Calculated properties

FE o-phase HfO2 (Pca2_1) containing substitutional Al (12.5% of cations, filling adjacent bc cation planes in turn) and compensating O vacancies (3.12% of O sites), homogeneous switching via polar/spacer layer exchange, stress-free Hf28Al4O62 cell by DFT (PBEsol) (remark: the same calculation in r2SCAN+rVV10 missed its lab check; real films switch at far lower fields) => intrinsic coercive field from max. dE/dP along the path, forward switching 10.0 MV/cm, Ec (intrinsic, max. path slope, backward) 6.1 MV/cm
Sc-doped wurtzite GaN with Sc on 25% of cation sites, (0001)-oriented film at +3% epitaxial strain, biaxial, one Ga36Sc12N48 special quasirandom structure, uniform switching through the hexagonal layered (h-BN-type) phase by r2SCAN meta-GGA (remark: the same calculation in r2SCAN+rVV10 missed its lab check; real films switch at far lower fields) => intrinsic coercive field from max. dE/dP along the path, forward switching 21.1 MV/cm, Ec (intrinsic, max. path slope, backward) 21.0 MV/cm
polar orthorhombic ZrO2 (space group 29) with cation-site Mg at 3.12% and compensating O vacancies on 1.56% of the O sublattice, (001) thin film, in-plane biaxial strain +3%, one Zr31MgO63 quasirandom supercell, homogeneous ferroelectric switching along the Pbcm path in which O²⁻ penetrates the cation planes by r2SCAN meta-GGA (remark: the same calculation in r2SCAN+rVV10 missed its lab check; real films switch at far lower fields) => intrinsic coercive field from max. dE/dP along the path, forward switching 14.8 MV/cm, Ec (intrinsic, max. path slope, backward) 14.8 MV/cm
polar orthorhombic (space group No. 29) Hf0.5Zr0.5O2 with Sc on 6.25% of cation sites, compensating V_O on 1.56% and uncompensated V_O on 3.12% of O sites, stress-free, one Hf15Zr15Sc2O61 SQS, homogeneous ferroelectric reversal, oxygen shifting across the cation planes via the Pbcm phase by DFT (PBEsol) (remark: the same calculation in r2SCAN+rVV10 missed its lab check; real films switch at far lower fields) => intrinsic coercive field from max. dE/dP along the path, forward switching 15.7 MV/cm, Ec (intrinsic, max. path slope, backward) 15.1 MV/cm